Compound & Case & Functional & Remark & Result \\
\hline
α-quartz SiO2(0001) with a geminal silanol surface concentration of 9.7 × 10¹⁴ cm⁻² & C atom (in C12H33N4Zr; bonded to 2 H, N and C; C-N 1.45 Å, C-C 1.53 Å; one of 3 alike) of reacted Zr(NEtMe)4 (turned into C12H33N4Zr (with H from the slab, on O)), coverage 0.70 × 10¹⁴ cm⁻² & PBEsol ΔSCF on r²SCAN+rVV10 geometries & its lab check passed, but had no case like this; other products may be lower & C 1s binding energy (referenced to the vacuum level of the adsorbate-free surface, calibrated to one measured line) 290.71 eV \\
InGaZnO4 (amorphous, low density, 5.53 g/cm³) & In atom (neighbours O at 2.17, 2.17, 2.20, 2.22, 2.29 and 2.31 Å; nearest metal Zn at 3.04 Å; 4.66 Å from the defect) at an O vacancy (charge +1; the missing O was bonded to 1 Ga and 2 Zn; nearest metals Ga at 1.6 Å, Zn at 1.9 Å, Ga at 3.0 Å, Zn at 3.2 Å and Ga at 3.7 Å) & LAK on r²SCAN geometries & not checked against measurements; a learned potential made the glass; the isotropic part lacks core polarization; this form is never the stable one in HSE06 & ¹¹⁵In isotropic hyperfine coupling constant 30.7 MHz; ¹¹⁵In hyperfine interaction along the principal axis of weakest coupling 30.0 MHz; ¹¹⁵In hyperfine coupling tensor principal component (intermediate in magnitude) 30.5 MHz; strongest principal hyperfine coupling to the indium-115 nucleus 31.6 MHz \\
bare Ru(0001) slab & Si atom (bonded to 2 F, and to 3 Ru of the surface) of intact adsorbed SiF2, coverage 0.99 × 10¹⁴ cm⁻² & r²SCAN ΔSCF on r²SCAN+rVV10 geometries & its lab check passed, but had no case like this & Si 2p3/2 binding energy (referenced to the Fermi level, calibrated to one measured line) 100.38 eV \\
Hf(NMe2)4 adsorbed on hydroxylated monoclinic HfO2(-111), with 2.3 terminal OH and 2.3 bridging OH per nm² & coverage 0.76 per nm², intact & RPBE-D3//r²SCAN+rVV10 & not checked against measurements; at best metastable, as a reacted form is lower in r2SCAN+rVV10 & adsorption energy, defined as E(adsorbate/surface) − E(surface) − E(free adsorbate) -2.38 eV \\
the aqueous conversion of [Fe(CN)2(H2O)4] (octahedral, quintet, ligand bound by 2 C) to [Fe(CN)2(H2O)3] (trigonal bipyramidal, quintet, ligand bound by 2 C) & balanced by liquid water; ligand, in any protonation state: cyanide & r²SCAN-D4/SMD//B3LYP-D4 with no outer waters & not checked against measurements & standard free energy change ΔG° at 25 °C -6.6 kJ/mol \\